Task: estimate the HSE06 on r2SCAN geometries result for bulk AlN (P63mc) in which thallium occupies 2.78% of the aluminum positions (impurity density 1.3×10²¹ cm⁻³) (neutral dopants arranged periodically, fixed undoped r2SCAN cell, without spin-orbit interaction) (remark: not checked against measurements).
Answer: shift on doping of the lowest level into which the valence band edge splits -0.500 eV, spectral weight of the lowest level into which the valence band edge splits 14 %, shift on doping of the second-lowest level into which the valence band edge splits 0.045 eV and spectral weight of the second-lowest level into which the valence band edge splits 82 %

Task: estimate the TASK result for carbon on the oxygen site with added hydrogen near the interface of a-Al2O3 on a-InGaZnO4 (depth in a-InGaZnO4 = 0.1 Å, relative to interface 2) (remark: one site in one model; the passivant doesn't stay bonded at the defect; the defect moves or rebonds away from this site; includes a wider rearrangement of the stack; an unsure charge correction; its depth differs with its charge; the same calculation in HSE06 missed its lab check).
Answer: transition level above valence band of amorphous InGaZnO4 (+7/+3) 1.43 eV

Q: What does DFT (LDA) give for polar orthorhombic (Pca21) ZrO2 with La on 12.5% of the cation sites and compensating vacancies on 3.12% of the O sites (clamped to the polar phase's (001) plane at -2% biaxial strain, in its own lowest orientation, one quasi-random Zr28La4O62 cell) (remark: not checked against measurements; the best-oriented polar phase is strongly distorted)?
A: The energy relative to the monoclinic film is -54.6 meV per formula unit.

Task: estimate the DFT-r2SCAN result for GaN (P63mc) with Hf on 1.39% of the Ga sites (6.1×10²⁰ cm⁻³) (periodic array of neutral dopants, at the undoped r2SCAN lattice, no spin-orbit coupling) (remark: the same calculation in HSE06 missed its lab check).
Answer: Fermi level above the valence band edge 3.313 eV, rise of the absorption edge 1.108 eV, optical effective mass of the electrons 0.374 m_e and unscreened plasma energy 1.50 eV

Task: estimate the DFT-PBEsol result for Mn substituting for Si at the Σ5 (310)[001] symmetric tilt grain boundary in fluorite CoSi2 (1.12 solute atoms per nm²) (remark: a lower structure may exist).
Answer: magnetic moment of the Mn solute 3.18 μB

Q: What does DFT-HSE06 give for Mg on Ga's site next to Mn on Ga's site in wurtzite GaN (space group P63mc) (charge +1, spin 1, about Cs symmetry, nucleus: N with 1 Mn at 1.76 Å, 2 Ga at 2.02 Å and 1 Mg at 2.14 Å, 1.76 Å from the atom with the most spin) (remark: the sign means little, as η is near 1)?
A: The quadrupole coupling eQVzz/h of ¹⁴N is 1.54 MHz and the field-gradient asymmetry η is 0.93.

Task: estimate the r2SCAN-D4/SMD//B3LYP-D4 with 12 explicit outer waters result for the complexation reaction [Cu(C6H4N3)(H2O)] + C6H4N3⁻ → [Cu(C6H4N3)2]⁻ + H2O in water (ligand, in any protonation state: benzotriazole) (remark: the same calculation in ωB97M-V/SMD missed its lab check; the method's mean absolute error on like measurements is 2.9 log units).
Answer: log10 of the binding constant at 25 °C 6.1

Task: estimate the ωB97X-D3(BJ) result for an intermediate of the gas-phase ligand exchange Ru(acac)2(CO)2 + AlH3 → RuH(acac)(CO)2 + AlH2(acac) (singlet, with both the old and the new bonds; acac: acetylacetonate).
Answer: Ru-O distance (bond that the reaction breaks) 2.11 Å, Ru-O Mayer bond order (bond that the reaction breaks) 0.31, Al-H distance (bond that the reaction breaks) 1.78 Å, Al-H Mayer bond order (bond that the reaction breaks) 0.34, Ru-H distance (bond that the reaction forms) 1.63 Å and Ru-H Mayer bond order (bond that the reaction forms) 0.60